First-principles data

CePmN2 in R-3m
functional: DFT (r2SCAN)
B_0: 136 GPa